With DFT (r2SCAN), we obtain for rhodium trifluoride (R-3c, No. 167) a net magnetic moment μ of 0.00 μ_B/atom.
Calculations on CdSn2F6 (P1, No. 1) with DFT (r2SCAN) yield a net magnetic moment μ of 0.00 μ_B/atom.
Calculations on Li2BaCd2Ge2 (R-3m, No. 166) with DFT (r2SCAN) yield a net magnetic moment μ of 0.00 μ_B/atom.
With r2SCAN+rVV10, we obtain for Mg2Sb (P-3m1, No. 164) a net magnetic moment μ of 0.00 μ_B/atom.
With DFT (r2SCAN), we obtain for kesterite Cu2HgGeS4 a net magnetic moment μ of 0.00 μ_B/atom.
With r2SCAN+D4, we obtain for Ge2As2Te (Cmc21, No. 36) a net magnetic moment μ of 0.00 μ_B/atom.
With DFT (r2SCAN), we obtain for KGaSnO4 (C2/m, No. 12) a net magnetic moment μ of 0.00 μ_B/atom.
Calculations on LaPdSi (P213, No. 198) with DFT (PBEsol) yield a net magnetic moment μ of 0.00 μ_B/atom.
With DFT (PBEsol), we obtain for BaCa2PN (Cc, No. 9) a net magnetic moment μ of 0.00 μ_B/atom.
Calculations on TaOsAl (P4/nmm, No. 129) with DFT (r2SCAN) yield a net magnetic moment μ of 0.00 μ_B/atom.
With DFT (r2SCAN), we obtain for CsHg2Bi2 (I4/mmm, No. 139) a net magnetic moment μ of 0.00 μ_B/atom.
With DFT (PBEsol), we obtain for BaCaB8O14 (Pm, No. 6) a net magnetic moment μ of 0.00 μ_B/atom.
Calculations on NdRe6Si2 (I4/mmm, No. 139) with DFT (PBEsol) (remark: 4f moments left out) yield a net magnetic moment μ of 0.00 μ_B/atom.
Calculations on AlB2-type manganese diboride (P6/mmm, No. 191) with DFT (r2SCAN) yield a net magnetic moment μ of 0.00 μ_B/atom. Experimentally, it has a saturation moment per atom of 0.0633 μB (AlB2 type).
Calculations on TmOs3B2 (P6/mmm) with DFT (r2SCAN) (remark: 4f moments left out) yield a net magnetic moment μ of 0.00 μ_B/atom.
With r2SCAN+D4, we obtain for niobium oxynitride (Pmmn, No. 59) a net magnetic moment μ of 0.00 μ_B/atom.
Calculations on V2O5 (Imm2) with DFT (r2SCAN) yield a net magnetic moment μ of 0.00 μ_B/atom.
Calculations on titanium diphosphide (Pnma, No. 62) with DFT (PBEsol) yield a net magnetic moment μ of 0.00 μ_B/atom.
With DFT (r2SCAN), we obtain for PtAl5 (I4/mcm) a net magnetic moment μ of 0.00 μ_B/atom.
Calculations on LiWO2(PO4) (P1, No. 1) with DFT (r2SCAN) yield a net magnetic moment μ of 0.00 μ_B/atom.
With DFT (r2SCAN), we obtain for NaBaNiH3 (P63/mmc, No. 194) a net magnetic moment μ of 0.00 μ_B/atom.
With DFT (r2SCAN), we obtain for NaAuCd4As2 (R-3m, No. 166) a net magnetic moment μ of 0.00 μ_B/atom.
With r2SCAN+rVV10, we obtain for HgMo3Se6 (P-6m2) a net magnetic moment μ of 0.00 μ_B/atom.
Calculations on strontium oxide (P63/mmc, No. 194) with optB86b-vdW yield a net magnetic moment μ of 0.00 μ_B/atom.